First-principles data

## Bi2 adsorbed on single-layer 1T-PtSe₂, lowest-energy structure found, unreacted with the surface
PBEsol results
remark: the same calculation in r2SCAN+rVV10 missed its lab check
average adatom–adatom binding energy per atom of the cluster, isolated-adatom reference (positive = attractive): 0.99 eV
detachment energy of one atom to an isolated adatom: 1.98 eV
binding energy per atom relative to free atoms (positive = bound): 1.87 eV

## a 3-atom Ti cluster on bare GaN(10-10), lowest form found, unreacted with the surface
PBEsol results
remark: the same calculation in r2SCAN+rVV10 missed its lab check; the intact adatom is only metastable; rests on an intact structure that is metastable against reacting with the surface
average adatom–adatom binding energy per atom of the cluster, isolated-adatom reference (positive = attractive): 0.16 eV

## Co_3 adsorbed on pristine rutile TiO₂(110), lowest-energy structure found, unreacted with the surface
PBEsol results
remark: the same calculation in r2SCAN+rVV10 missed its lab check; an atom lies within the surface; the lowest form lies wholly beneath the top layer; depends on the slab's thickness
average adatom–adatom binding energy per atom of the cluster, isolated-adatom reference (positive = attractive): -0.19 eV
detachment energy of one atom to an isolated adatom: -0.32 eV
formation energy per atom relative to the bulk metal: 1.94 eV
binding energy per atom relative to free atoms (positive = bound): 3.88 eV

## a 3-atom Re cluster on bare β-Mo2N(001), lowest form found, unreacted with the surface
r2SCAN+rVV10 results
remark: this method missed its lab check; rests on an intact structure that is metastable against reacting with the surface; the slab's magnetism may be an artefact
average adatom–adatom binding energy per atom of the cluster, isolated-adatom reference (positive = attractive): 0.66 eV
detachment energy of one atom to an isolated adatom: 1.33 eV
formation energy per atom relative to the bulk metal: 2.17 eV
binding energy per atom relative to free atoms (positive = bound): 5.78 eV

## W_6/CH₃–Si(111) (one CH₃ on each top-layer Si atom), lowest-energy structure found, unreacted with the surface
rev-vdW-DF2 results
remark: the same calculation in r2SCAN+rVV10 missed its lab check; the intact adatom is only metastable; rests on an intact structure that is metastable against reacting with the surface
average adatom–adatom binding energy per atom of the cluster, isolated-adatom reference (positive = attractive): 4.85 eV
detachment energy of one atom to an isolated adatom: 6.29 eV

## 6-atom manganese nucleus on the clean TiC(100) surface, lowest-energy structure found, unreacted with the surface
r2SCAN+rVV10 results
remark: this method missed its lab check
average adatom–adatom binding energy per atom of the cluster, isolated-adatom reference (positive = attractive): 0.93 eV
detachment energy of one atom to an isolated adatom: 1.05 eV
binding energy per atom relative to free atoms (positive = bound): 2.91 eV
energy cost of dividing into two surface-bound clusters with 4 and 2 atoms: 1.40 eV
energy cost of dividing into two surface-bound clusters with 3 and 3 atoms: 1.58 eV

## a 2-atom Rh cluster on bare InP(110), lowest form found, including any reaction with the surface
r2SCAN+rVV10 results
remark: this method missed its lab check; an atom lies within the surface; it reacts with the surface, and a lower structure may well be missing
average adatom–adatom binding energy per atom of the cluster, isolated-adatom reference (positive = attractive): 0.62 eV

## 4-atom bismuth cluster on the bare (0001) face of β-Si₃N₄, lowest-energy structure found, unreacted with the surface
rev-vdW-DF2 results
remark: the same calculation in r2SCAN+rVV10 missed its lab check; the surface is metastable, as it has a lower form
average adatom–adatom binding energy per atom of the cluster, isolated-adatom reference (positive = attractive): 0.75 eV
detachment energy of one atom to an isolated adatom: 0.88 eV
binding energy per atom relative to free atoms (positive = bound): 3.80 eV
energy cost of dividing into two surface-bound clusters with 2 and 2 atoms: 0.72 eV

## Ti_4 cluster adsorbed on bare tetragonal W₂N(001) adopting the β-Mo₂N structure, lowest-energy structure found, unreacted with the surface
RPBE results
remark: the same calculation in r2SCAN+rVV10 missed its lab check; the intact adatom is only metastable; rests on an intact structure that is metastable against reacting with the surface; the surface is metastable, as it has a lower form
average adatom–adatom binding energy per atom of the cluster, isolated-adatom reference (positive = attractive): 0.48 eV
detachment energy of one atom to an isolated adatom: 1.31 eV

## a 2-atom Mg cluster on monolayer 1T-HfS2, lowest form found, unreacted with the surface
rev-vdW-DF2 results
remark: the same calculation in r2SCAN+rVV10 missed its lab check
average adatom–adatom binding energy per atom of the cluster, isolated-adatom reference (positive = attractive): -0.16 eV
detachment energy of one atom to an isolated adatom: -0.33 eV
formation energy per atom relative to the bulk metal: 0.19 eV
binding energy per atom relative to free atoms (positive = bound): 1.18 eV

## Ag5 cluster adsorbed on monolayer MoSe₂, lowest-energy structure found, unreacted with the surface
r2SCAN+rVV10 results
remark: this method missed its lab check; the program warned about an electronic state
average adatom–adatom binding energy per atom of the cluster, isolated-adatom reference (positive = attractive): 0.96 eV
detachment energy of one atom to an isolated adatom: 1.32 eV
formation energy per atom relative to the bulk metal: 1.37 eV
binding energy per atom relative to free atoms (positive = bound): 1.80 eV
energy cost of dividing into two surface-bound clusters with 3 and 2 atoms: 1.60 eV

## 4-atom manganese nucleus on the clean MgO(100) surface, lowest-energy structure found, unreacted with the surface
r2SCAN+rVV10 results
remark: this method missed its lab check
average adatom–adatom binding energy per atom of the cluster, isolated-adatom reference (positive = attractive): 0.72 eV
detachment energy of one atom to an isolated adatom: 1.33 eV
binding energy per atom relative to free atoms (positive = bound): 1.70 eV
energy cost of dividing into two surface-bound clusters with 2 and 2 atoms: 1.52 eV